Computed values

formula	system	method	remark	E_ads of the molecule (negative = bound) [eV]
amorphous SiO2 surface with an OH density of 4.1 nm⁻²	RuO4 adsorbed on a full inhibitor layer of pivalic acid (bound by tBuCOOH + OH* → C5H9O2* + H2O; 2.8 per nm²), 1.45 nm² cell	optB88-vdW//r2SCAN+rVV10	not checked against measurements; one patch of a glass that a learned potential made; the slab has a lower form	-0.68
amorphous Al2O3 with 7.2 OH per nm², carrying the product of MoCl5 → MoCl4* + Cl* (with one of the surface's O pulled off it and onto the Mo in the product's settled form, so that the unit has no bond to the surface)	H2 adsorbed, 1.11 nm² cell	optB88-vdW//r2SCAN+rVV10	not checked against measurements; one patch of a glass that a learned potential made; the precursor's own reaction is doubtful; the slab has a lower form	-0.08
Mo (110), bare	bis(ethylbenzene)molybdenum adsorbed on a full inhibitor layer of ethanol (bound by EtOH → C2H5O* + ½ H2; 5.9 per nm²), 1.54 nm² cell	optB88-vdW//r2SCAN+rVV10	not checked against measurements	-0.65
Cu (111), bare	tetrakis(dimethylamido)hafnium adsorbed on a full inhibitor layer of pyrrole (bound by pyrrole → C4H4N* + ½ H2; 4.0 per nm²), less one molecule per cell,, 1.48 nm² cell	optB88-vdW//r2SCAN+rVV10	not checked against measurements; the inhibitors move aside, over an unknown barrier	-1.36
amorphous HfO2 with 6.7 OH per nm²	bis(ethylcyclopentadienyl)ruthenium adsorbed on a full inhibitor layer of acetylacetone (enol) (bound by Hacac + OH* → C5H7O2* + H2O; 3.3 per nm²), less one molecule per cell,, 1.19 nm² cell	optB88-vdW//r2SCAN+rVV10	not checked against measurements; crowded by its periodic images; one patch of a glass that a learned potential made	-1.03
(0001) facet of wurtzite-type ZnO bearing 5.6 bridging hydroxyl (OH) groups per square nanometer	aniline adsorbed, 1.08 nm² cell	ωB97M-V//r2SCAN+rVV10	not checked against measurements; includes a rearrangement of the surface; the polar slab has an unscreened field	-1.66
Ru (0001), bare	bis(cyclopentadienyl)dimethylhafnium adsorbed on a full inhibitor layer of pyridine (bound by pyridine → pyridine*; 2.5 per nm²), 1.57 nm² cell	optB88-vdW//r2SCAN+rVV10	not checked against measurements	-0.89
amorphous Si3N4 with 4.3 NH2 and 4.3 NH per nm²	bis(2,4-dimethylpentadienyl)ruthenium adsorbed, 1.16 nm² cell	HSE06-D3(BJ)//r2SCAN+rVV10	not checked against measurements; one patch of a glass that a learned potential made; the slab has a lower form	-1.01
bare (100) face of TiN	bis(tert-butylimido)bis(dimethylamido)molybdenum adsorbed on a full inhibitor layer of butylphosphonic acid (bound by BuPO3H2 → PC4H10O3* + ½ H2; 5.6 per nm²), less one molecule per cell,, 1.78 nm² cell	r2SCAN+rVV10	not checked against measurements	-0.71
AlN(0001) with a mixed 3:1 NH2:NH3 termination, one group on every top Al atom	butylphosphonic acid adsorbed, 1.00 nm² cell	r2SCAN+rVV10	not checked against measurements; the polar slab has an unscreened field	-1.08
W (110), bare	MoF6 adsorbed on a full inhibitor layer of bis(dimethylamino)dimethylsilane (bound by SiMe2(NMe2)2 → SiC4H12N* + C2H6N*; 1.3 per nm²), 1.48 nm² cell	optB88-vdW//r2SCAN+rVV10	not checked against measurements	-2.54
bare Co(0001)	tetrakis(dimethylamido)molybdenum adsorbed, 0.84 nm² cell	rev-vdW-DF2//r2SCAN+rVV10	this method missed its lab check on desorption; crowded by its periodic images	-2.51
amorphous Ta2O5 surface with an OH density of 4.7 nm⁻²	3-hexyne adsorbed, 1.27 nm² cell	r2SCAN+rVV10	not checked against measurements; one patch of a glass that a learned potential made; the slab has a lower form	-1.00
H-terminated Si(100)-(2×1), one H per surface dimer atom	acetic acid adsorbed, 1.18 nm² cell	ωB97M-V//r2SCAN+rVV10	not checked against measurements	-0.43
hydroxylated monoclinic ZrO2(-111) with 4.5 bridging OH nm⁻²	tetrakis(dimethylamido)zirconium adsorbed on a full inhibitor layer of (dimethylamino)trimethylsilane (bound by SiMe3(NMe2) + H* → SiC3H9* + C2H7N; 3.0 per nm²), 1.33 nm² cell	ωB97M-V//r2SCAN+rVV10	not checked against measurements	-0.80